First-principles data

Q: What does r²SCAN+rVV10 give for Ni$_{5}$MgAs$_{4}$ (C2)?
A: The formation energy is -0.31 eV per atom.

Task: estimate the r²SCAN result for monoclinic Gd$_{2}$O$_{3}$.
Answer: formation energy -3.70 eV per atom
In the lab, it shows a formation enthalpy of -1819.6 kJ/mol (monoclinic, 298 K).

Task: estimate the r²SCAN result for Ga$_{4}$Si (I4$_{1}$/a).
Answer: formation energy 0.23 eV per atom

Q: What does r²SCAN+rVV10 give for Ba$_{2}$Tl$_{2}$GeSe$_{5}$ (P$\bar{1}$)?
A: The formation energy is -1.24 eV per atom.

Q: What does r²SCAN give for Pt$_{3}$NiCoMo$_{2}$ (Cmcm)?
A: The formation energy is -0.19 eV per atom.

Task: estimate the r²SCAN result for NiTi2NbN5 (Cm).
Answer: formation energy -1.09 eV per atom

Task: estimate the r²SCAN+rVV10 result for Ni$_{2}$TeS$_{2}$ (P$\bar{6}$m2).
Answer: formation energy -0.30 eV per atom

Q: What does r²SCAN give for AlAu$_{6}$Si (P$\bar{1}$)?
A: The formation energy is -0.09 eV per atom.

Q: What does r²SCAN give for ScLa$_{3}$Ge$_{3}$ (Cc)?
A: The formation energy is -0.91 eV per atom.

Q: What does r²SCAN give for TaN (P$\bar{6}$m2)?
A: The formation energy is -1.32 eV per atom.
In experiments on TaN (phase not stated), the formation enthalpy is -58.2 kcal/mol, or -1.26 eV/atom (298 K).

Task: estimate the r²SCAN result for InNiCu$_{2}$ (P4mm).
Answer: formation energy 0.02 eV per atom

Task: estimate the r²SCAN+rVV10 result for WTiO$_{5}$ (P2$_{1}$).
Answer: formation energy -2.76 eV per atom

Task: estimate the r²SCAN+U+rVV10 result for Fe$_{3}$BiO$_{6}$ (P2$_{1}$2$_{1}$2$_{1}$).
Answer: formation energy -1.53 eV per atom

Q: What does GGA-PBEsol give for InPd$_{4}$Ni$_{2}$ (Cmmm)?
A: The formation energy is -0.23 eV per atom.

Task: estimate the r²SCAN result for HgTi$_{5}$ (Pmmn).
Answer: formation energy -0.01 eV per atom

Q: What does r²SCAN give for ZrGa$_{2}$O$_{3}$ (P2$_{1}$/m)?
A: The formation energy is -2.29 eV per atom.

Task: estimate the HSE result for SmIn5Al6O18 (Pmc21).
Answer: formation energy -2.51 eV per atom

Task: estimate the r²SCAN+rVV10 result for Bi$_{2}$PbAg$_{2}$Ba$_{4}$Te$_{4}$Se$_{2}$ (R$\bar{3}$m).
Answer: formation energy -1.19 eV per atom

Q: What does r²SCAN give for TaV2C2 (P21/m)?
A: The formation energy is -0.59 eV per atom.

Task: estimate the r²SCAN result for CaSO4 (P-6).
Answer: formation energy -1.87 eV per atom
In the lab, CaSO4 (Cmcm) shows a formation enthalpy of -1432.7 kJ/mol (298 K).

Task: estimate the r²SCAN+rVV10 result for Hf$_{4}$S$_{5}$ (Pmn2$_{1}$) (no spin).
Answer: formation energy -1.74 eV per atom

Q: What does r²SCAN give for Ru$_{4}$TiZrCr$_{2}$Ba$_{6}$K$_{2}$O$_{24}$ (C2/m)?
A: The formation energy is -2.41 eV per atom.

Q: What does r²SCAN give for Rh$_{6}$CoFe$_{7}$ (R$\bar{3}$)?
A: The formation energy is -0.20 eV per atom.

Task: estimate the r²SCAN result for Sn$_{5}$In$_{2}$V$_{3}$ (Cmce).
Answer: formation energy -0.02 eV per atom

Task: estimate the r²SCAN+rVV10 result for SnHfCuO$_{5}$ (Cmc2$_{1}$).
Answer: formation energy -2.28 eV per atom

Task: estimate the r²SCAN+rVV10 result for MgSO$_{3}$·5H$_{2}$O (P1).
Answer: formation energy -1.31 eV per atom

Task: estimate the r²SCAN+rVV10 result for Ag$_{4}$Se (P2$_{1}$/c).
Answer: formation energy -0.05 eV per atom

Task: estimate the r²SCAN+U result for Rh$_{2}$Ni$_{2}$O$_{5}$ (P321).
Answer: formation energy -1.05 eV per atom

Task: estimate the r²SCAN+rVV10 result for IrBi2Te5 (P-1).
Answer: formation energy -0.24 eV per atom

Q: What does r²SCAN give for CoMn$_{22}$B$_{6}$ (C2)?
A: The formation energy is -0.16 eV per atom.

Q: What does r²SCAN give for PbSi$_{6}$ (R$\bar{3}$m)?
A: The formation energy is 0.03 eV per atom.

Q: What does r²SCAN give for CaTaWC (Cmcm)?
A: The formation energy is -0.27 eV per atom.